At the transition-state theory on PBE0-D3(BJ) level, the gas-phase reaction GaH2(SMe) → GaH + MeSH (remark: not checked against measurements) shows a log10 k∞ (s⁻¹) at 200 °C of -10.1, a log10 k∞ (s⁻¹) at 300 °C of -6.0 and a log10 k∞ (s⁻¹) at 400 °C of -3.1.